Computed values

| Formula | System | Functional | Remark | Result |
|---|---|---|---|---|
| amorphous-phase La$_{2}$Hf$_{2}$O$_{7}$ | reaction La-O + H2O → La-OH + H-O of one molecule with one La-O bond, at one 2.5 Å bond picked for a low product, with the attacked La bonded to 7 O, and the leaving O to 2 Hf and 1 La at angles of 105° and 108° to the bond, before the molecule comes | r2SCAN+rVV10 | a learned potential made the glass | net atomic charge on the attacked La (Bader) 2.16 e; partial charge (Bader) on the leaving O -1.32 e |
| SiH$_{3}$ on the Si-terminated IrSi(011) surface (axes b < a < c) with a precoverage of 5.7 F per nm² | 1.57 nm² cell | rev-vdW-DF2 | the surface itself rearranges; the layer rearranges into a lower form than its reference; an adsorbed state may be short-lived | shortest adsorbate-to-substrate Si–Ir bond distance 2.37 Å; shortest adsorbate-to-substrate H–Ir bond distance 1.70 Å; length of the longest Si-H bond within the adsorbed species 1.80 Å |